Simulation summary

At the HSE06 level, TiNbWAl [P4mm, No. 99] (remark: doubtful: it includes the strain energy of another functional's geometry) shows a formation energy of -0.27 eV atom⁻¹.

According to PBEsol, ZnCd7SeTe7 [Pmm2] has an average electron effective mass of 0.05 m_0.

At the PBEsol level, Zn substituting for Al (site 2 of 8) in Zr3NbAl12 [P4mm] (1 in 24) shows an electronic density of states near the Fermi level (within about 0.4 eV) of 0.296 states/eV per atom.

According to GAM, Zn3SeTe2(010) surface [Cc, No. 9] (12.6 Å film) has an ionisation energy of 5.22 eV.